Simulation summary

formula & functional & remark & result \\
\hline
H_i defect in amorphous In-Ga-Sn oxide, cation ratio In:Ga:Sn = 1:1:1 & DD-PBE0 & a learned potential made the glass; not checked against measurements; leaves out levels buried in the valence band; some of its traps are shallow in r2SCAN, and may ionise in a larger cell & standard deviation over sites of the filled Kohn-Sham defect level (charge -1, as a hydroxyl beside two trapped electrons) 0.48 eV \\
O vacancy filled by one H in amorphous In-Hf-Zn oxide, In:Hf:Zn atomic ratio 3:1:2 & HSE06 (relaxed in HSE06) & a learned potential made the glass; not checked against measurements; leaves out levels buried in the valence band; some of its traps are shallow in r2SCAN, and may ionise in a larger cell & standard deviation over sites of the filled Kohn-Sham defect level (charge -1) 0.38 eV \\